| crystal | space group | system | method | energy relative to the Cm order with 33% unlike pairs [meV/atom] |
|---|---|---|---|---|
| triclinic Zn2HgMg3S6 | P1, No. 1 | ordered P1 structure with 47% unlike-atom pairs | GGA-PBEsol | -0.557 |